Mo(110) with 3.6 Br/nm² on the terrace, etch step *MoBr2 + *Br → MoBr3(g) (the Mo is an adatom, and takes Br from the terrace), 1.12 nm² cell; RPBE//r²SCAN+rVV10 (remark: not checked against measurements); reaction energy, final state the adsorbed product in its most stable form found: 0.50 eV
gas-phase reaction cyclo[CHCHCHCHCHCHCHCH] → cyclo[CCHCHCCHCHCHCH] + H2; r²SCAN-D4//PBE0-D3(BJ) (remark: the same calculation in ωB97M-V missed its lab check on main-group barriers); activation enthalpy of an individual reaction step at 298 K: 434.4 kJ/mol
orthorhombic TiSi$_2$ (titanium disilicide) (Cmcm), W substituting for Ti (WTi); PBEsol (remark: not checked against measurements); relative formation energy of W (most stable site = 0) under extreme Ti-rich conditions, at which a native defect forms at no energy cost: 0.25 eV; relative formation energy of W (most stable site = 0) under extreme Si-rich conditions, at which a native defect forms at no energy cost: 0.00 eV; ΔE$_f$ relative to the most stable W site (midpoint chemical potentials): 0.00 eV
HfRuSb (F-43m), r2SCAN structure; r²SCAN + Boltzmann transport with a constant mean free path (remark: not checked against measurements); orbital magnetoresistance with the field perpendicular to the current (three-axis average, field × mean free path = 100 T nm): 0.50 %; orbital magnetoresistance with the field perpendicular to the current (three-axis average, field × mean free path = 1000 T nm): 20 %; orbital Δρ$_∥$/ρ$_0$ averaged over three axes at Bℓ = 100 T·nm: 0.38 %; orbital Δρ$_∥$/ρ$_0$ averaged over three axes at Bℓ = 1000 T·nm: 14 %
amorphous SiO$_2$ with 4.1 OH per 100 Å² of surface, reaction [C7H17NO2Si]H* + Hf(NMe2)4 → [C7H17NO2Si]Hf(NMe2)3* + HNMe2 (Hf(NMe2)4 = tetrakis(dimethylamido)hafnium) at a full inhibitor layer of (3-aminopropyl)triethoxysilane (bound by APTES + H* → SiC7H18NO2* + C2H6O; 1.4 per nm²), less one molecule per cell,, 1.45 nm² cell; ωB97M-V//r²SCAN+rVV10 (remark: not checked against measurements; one patch of a glass that a learned potential made; the slab has a lower form); E$_{TS}$ relative to the separated reactants: -0.33 eV
hexagonal MoP (molybdenum phosphide) (P$\bar{6}$m2), freestanding 1.13 nm (11$\bar{2}$0) film, 7 atomic layers; PBEsol on rescaled r²SCAN geometries (remark: functionals differ widely on its moments); maximum atomic magnetic moment: 0.00 μB
OH- and H-passivated Si(100)-2×1 (one of each per dimer, OH lining one side of the row and H the other), F atom (in C5H2F6O2; bonded to C; one of 6 alike) of reacted hexafluoroacetylacetone (enol) (inserted into a surface Si-Si bond), coverage 0.85 per nm²; PBEsol ΔSCF on r²SCAN+rVV10 geometries (remark: not checked against measurements; other products may be lower); F 1s binding energy shift relative to F bonded to C in gas-phase hexafluoroacetylacetone (1.34 Å from its heavy neighbor): -2.31 eV
dissociation of SiOC(CH$_3$)(CHC(CH$_3$)(O))* into acac* and Si* on Co(0001), acac: acetylacetonate; harmonic transition-state theory on r²SCAN+rVV10//rev-vdW-DF2 (remark: the same calculation in rev-vdW-DF2 missed its lab check on barriers); log10 of the forward rate constant in s⁻¹ at 200 °C: 8.3; log10 of the forward rate constant in s⁻¹ at 300 °C: 9.0; log10 of the forward rate constant in s⁻¹ at 400 °C: 9.5; log10 of the reverse rate coefficient in s⁻¹ per surface site at 300 °C, for unit coverages of the reacting species: 9.6
gas-phase dissociative ionization e⁻ + BiMe3 → BiMe2⁺ + CH3 + 2 e⁻; PBE0-D3(BJ)//ωB97X-D3(BJ) (remark: not checked against measurements); 0 K thermochemical threshold energy: 9.31 eV
aqueous half-reaction [SnCl3(OH)3]²⁻ + 2 H⁺ + 2 e⁻ ⇌ [SnCl3(OH)]²⁻ + 2 H2O; r²SCAN-D4/SMD//B3LYP-D4 with no outer waters (remark: the same calculation in ωB97M-V/SMD missed its lab check; the method's mean absolute error on like measurements is 0.26 V); E° vs SHE: 0.15 V
fluorinated monoclinic HfO$_2$($\bar{1}$11) surface with 18.3 F atoms per nm², one impact of a neutral 15 eV Ar atom, incident along the normal, on a line that passes 1.14 Å from F 1.0 Å above the top and 1.30 Å from Hf 0.5 Å below the top, slab at 0 K, at the moment of the greatest force on the projectile; r²SCAN molecular dynamics (remark: one trajectory, not a mean); force acting on the projectile: 12.1 eV/Å; distance from the impinging particle to its closest fluorine neighbor: 1.84 Å; projectile depth below the topmost host atom (negative if above): -2.09 Å
non-crystalline In–Ga–Zn oxide with [In]:[Ga]:[Zn] = 2:1:2, O atom (bonded to 2 In and 1 Ga; to 2 In, 1 Ga and 1 Zn without the defect; 2.26 Å from the defect) at an O vacancy holding two H (charge +2; as one H on metal and a hydroxyl; the missing O was bonded to 2 In, 1 Ga and 1 Zn; nearest metals Zn at 1.9 Å, In at 2.2 Å, Ga at 2.4 Å, In at 2.6 Å and Zn at 3.2 Å); r²SCAN (remark: not checked against measurements; a learned potential made the glass; without the cell's charged background, about 0.2 eV higher per unit of positive charge; with the core hole its sign may differ); initial-state O 1s core-level binding energy shift relative to the O average in the defect-free film: 0.11 eV; initial-state O 1s core-level binding energy shift relative to the same atom in the defect-free structure: 0.43 eV
the aqueous cleavage of the Zr-O bond of Zr(OH)3-OSi(OH)3 (a cluster model of a silicate of Zr) by H3PO4, 3 further explicit waters, etchant at 1 mol/L, a path on which the metal first binds the new group; r²SCAN-D4/SMD//B3LYP-D4 (remark: this method missed its lab check; the change with temperature is unreliable; the metal has fewer neighbors than in many solids, so may react far more easily than its film; the metal may hold too few waters; ωB97M-V's barriers on metals are below measured ones; forms with a further bridge, which can be much lower, were left out); log10 of the per-bond transition state theory rate in s⁻¹ at 80 °C in 1 M etchant: 5.7; log10 of the per-bond transition state theory rate in s⁻¹ at 160 °C in 1 M etchant: 6.9
cyclo[CH$_2$CH$_2$CH$_2$CH$_2$CH$_2$]/MoSi$_2$(10$\bar{1}$1) (hexagonal, Si termination); r²SCAN+rVV10//rev-vdW-DF2 (remark: the same calculation in rev-vdW-DF2 missed its lab check on binding energies); free energy of adsorption with harmonic vibrational contributions at 200 °C and 10 Pa: 0.72 eV; free energy of adsorption with harmonic vibrational contributions at 300 °C and 10 Pa: 0.95 eV; free energy of adsorption with harmonic vibrational contributions at 400 °C and 10 Pa: 1.18 eV
gas-phase reaction Al(N(CH3)2)2(CH3O) → Al(N(CH3)2)2 + CH3O; RPBE//PBE0-D3(BJ) (remark: not checked against measurements); heat of reaction, ΔH, at 298 K: 406.5 kJ/mol
amorphous InGaZnO4 of low density (5.24 g/cm³), In atom (bonded to 6 O; 3.86 Å from the defect) at an O vacancy holding one H (charge -1; as H on metal; the missing O was bonded to 2 In and 1 Ga; nearest metals Ga at 1.8 Å, In at 2.2 Å, In at 2.5 Å, Ga at 3.2 Å and In at 3.5 Å); r²SCAN (remark: such values missed their lab check, which had only other elements; a learned potential made the glass; metals trap two of the electrons, and in HSE06 such forms are almost never as stable as charge +1; includes a lasting rearrangement of the glass); ¹¹⁵In quadrupolar coupling constant C_Q: -142 MHz; EFG asymmetry parameter η: 0.42
Cu (Fm-3m), cleavage through a sheet of Cr on Cu sites in the (111) plane, 4.52 Cr per nm² or 1 per 4 primitive cells of the plane, neutral cell, cut between atomic planes 2.06 Å apart; r²SCAN+rVV10 on r²SCAN geometries (remark: the same calculation in r2SCAN missed its lab check); change in relaxed ideal work of fracture per Cr atom (energy at the new surface minus that in the bulk, negative if embrittling): -0.09 eV; relative change in relaxed cleavage energy compared with the pristine crystal: -1.8 %
the reaction Ru(PhEt)(chd)* + O* → Ru(PhEt)* + cyclo[CH(O)CH2CH2CHCHCH]* on Ru(0001) precovered with 7.5 O per nm², 1.59 nm² cell, PhEt: ethylbenzene, chd: 1,3-cyclohexadiene; RPBE//rev-vdW-DF2 (remark: the clean surface's value is doubtful; only an estimate, as no saddle converged; the clean surface's cell may differ in width; it binds differently on the clean surface); ΔΔE_TS (covered − clean, each vs. gas phase): 1.47 eV
the gas-phase reaction Be(NH2)2 → Be(NH2) + NH2; ωB97M(2)//PBE0-D3(BJ) (remark: not checked against measurements); enthalpy of bond dissociation at 298 K: 484.9 kJ/mol
a free-standing (011) film of 8 cation layers cut from non-polar orthorhombic (Pbcn) ZrO2, indexed on a 5.0 × 5.6 × 5.2 Å cell, bare; HSE06 on r²SCAN+rVV10 geometries (remark: not checked against measurements; the Pbcn crystal isn't quite a minimum; the film left that phase as it relaxed, and what it became depends on the search; the k-mesh can miss a band edge); mean ionization potential (IP) of the top and bottom surfaces: 7.46 eV; electron affinity averaged over both surfaces: 1.85 eV; computed band gap (counting any surface states): 5.61 eV
Si–N bond cleavage in Si(NH$_2$)$_3$-NHSiH$_3$ (silicon nitride cluster model) via acid hydrolysis with aqueous H$_3$O⁺, 3 further explicit waters, etchant at 1 mol/L, associative path; PBE0-D3(BJ)/SMD//B3LYP-D4 (remark: this method missed its lab check); free energy of the pre-reaction complex with respect to the isolated reactants at 25 °C: -31.7 kJ/mol; G$_{rel}$ of the 1st TS (forming Si–O bond, 25 °C, zero at separated reactants): -4.2 kJ/mol; ΔG(INT1, adduct) at 25 °C relative to separated reactants: -22.8 kJ/mol; ΔG‡ of TS2 (3 H transfers) measured from the separated reactants at 25 °C: -10.8 kJ/mol; free energy of intermediate 2 (an adduct) with respect to the isolated reactants at 25 °C: -77.3 kJ/mol; G(TS3, Si-O forming) − G(separated reactants) at 25 °C: -19.9 kJ/mol
the gas-phase ion-pair formation e⁻ + SiHF2Br → SiHFBr⁺ + F⁻ + e⁻; ωB97M-V//ωB97X-D3(BJ) (remark: not checked against measurements); 0 K thermochemical threshold energy: 11.25 eV
a-InZnO (In:Zn = 1:1), Zn atom (neighbours O at 1.90, 2.01, 2.02 and 2.05 Å; nearest metal In at 2.97 Å; 4.91 Å from the defect) at an O vacancy (charge +1; the missing O was bonded to 1 In and 3 Zn; nearest metals In at 1.7 Å, Zn at 2.2 Å, Zn at 2.4 Å, Zn at 2.9 Å and Zn at 3.3 Å); HSE06 on r²SCAN geometries (remark: not checked against measurements; a learned potential made the glass; it may ionize in a larger cell; the isotropic part lacks core polarization; this form is never the stable one in HSE06); contact hyperfine coupling to the Zn-67 nucleus: 9.2 MHz; principal value of A(⁶⁷Zn) with the smallest magnitude: 8.5 MHz; intermediate-magnitude principal value of the ⁶⁷Zn hyperfine tensor: 8.7 MHz; largest-magnitude principal value of the ⁶⁷Zn hyperfine tensor: 10.5 MHz
hydroxylated wurtzite ZnO(0001), with 5.6 bridging OH per nm², reaction O-H* + WF6 → O-WF5* + HF (first ligand exchange), 1.08 nm² cell; rev-vdW-DF2//r²SCAN+rVV10 (remark: not checked against measurements; the polar slab has an unscreened field); reaction energy with both reactants and products at infinite separation: -1.29 eV; energy of the separated products relative to the separated reactants, at the best site found: -1.47 eV; energy of reaction from isolated reactants to adsorbed products, before any product desorbs: -1.98 eV; desorption energy of the volatile product: 0.69 eV